Simulation summary

With PBE+D3(BJ), we obtain for GaCuI4 (P2/m) (remark: without LO-TO splitting) a highest zone-center phonon of 153 cm⁻¹.
Calculations on 1T-ZrSe2 (P-3m1) with GFN1-xTB (tight binding) (remark: doubtful: it relaxed to a cell whose proportions differ from the given one's by over 8%) yield an energy relative to the P42/nmc structure of -12.31 meV/atom.